Computed values

Q: What does r2SCAN+U give for Mg2CoNpO6 (space group R3)?
A: The ΔH$_f$ is -2.71 eV/atom.

Task: estimate the r2SCAN result for HfRhAl (space group Pnma).
Answer: ΔH$_f$ -0.86 eV/atom

Q: What does r2SCAN give for SrBiO(BO$_3$) (space group P2$_1$/c)?
A: The ΔH$_f$ is -2.41 eV/atom.

Task: estimate the r2SCAN result for Au$_4$GeBi (space group F$\bar{4}$3m).
Answer: ΔH$_f$ 0.17 eV/atom

Q: What does r2SCAN+rVV10 give for NdUBr6 (space group Amm2)?
A: The ΔH$_f$ is -1.98 eV/atom.

Q: What does r2SCAN give for BaMgGa$_2$ (space group P2$_1$/m)?
A: The ΔH$_f$ is -0.38 eV/atom.

Task: estimate the r2SCAN result for Ba$_4$Zn$_3$Si$_5$ (space group P$\bar{6}$m2).
Answer: ΔH$_f$ -0.45 eV/atom

Q: What does r2SCAN+rVV10 give for Y$_4$RuSe$_2$ (space group Cmcm)?
A: The ΔH$_f$ is -1.24 eV/atom.

Q: What does r2SCAN give for Ag5Al (space group C2/m)?
A: The ΔH$_f$ is -0.03 eV/atom.

Task: estimate the r2SCAN result for Mg2NbPd3Sb3 (space group Cc).
Answer: ΔH$_f$ -0.60 eV/atom

Q: What does r2SCAN give for Mn3Rh2Pt (space group P-3m1)?
A: The ΔH$_f$ is -0.54 eV/atom.

Q: What does r2SCAN+rVV10 give for SrLa$_4$Te$_5$ (space group I4/mmm)?
A: The ΔH$_f$ is -1.87 eV/atom.

Q: What does r2SCAN+rVV10 give for GaZr$_2$Te$_4$ (space group P2/m)?
A: The ΔH$_f$ is -0.81 eV/atom.

Q: What does r2SCAN give for Sr$_3$Zn$_2$Si$_4$ (space group C2/m)?
A: The ΔH$_f$ is -0.52 eV/atom.

Q: What does r2SCAN+rVV10 give for Fr$_5$BrF$_4$ (space group C2/m)?
A: The ΔH$_f$ is -2.61 eV/atom.

Task: estimate the r2SCAN result for YMg$_4$Ag$_2$ (space group Cmmm).
Answer: ΔH$_f$ -0.14 eV/atom

Task: estimate the r2SCAN result for VRh$_6$Al (space group P4/mmm).
Answer: ΔH$_f$ -0.48 eV/atom

Q: What does r2SCAN give for YbNiIn$_2$ (space group Cmcm)?
A: The ΔH$_f$ is -0.47 eV/atom.

Q: What does r2SCAN give for Zr$_3$Pd$_2$Al$_4$ (space group C2/m)?
A: The ΔH$_f$ is -0.68 eV/atom.

Task: estimate the r2SCAN+rVV10 result for Y$_4$GaTe$_2$S (space group P2/m).
Answer: ΔH$_f$ -1.58 eV/atom

Q: What does r2SCAN give for Sc$_2$RuPdGa$_4$ (space group Amm2)?
A: The ΔH$_f$ is -0.68 eV/atom.

Task: estimate the r2SCAN result for Mg$_2$ScPN$_4$ (space group Pmn2$_1$).
Answer: ΔH$_f$ -1.30 eV/atom

Q: What does r2SCAN give for K$_4$Ni(N$_3$)$_6$·2H$_2$O (space group P$\bar{1}$)?
A: The ΔH$_f$ is -0.20 eV/atom.

Task: estimate the r2SCAN+U result for TmNiO3 (space group Pnma).
Answer: ΔH$_f$ -2.57 eV/atom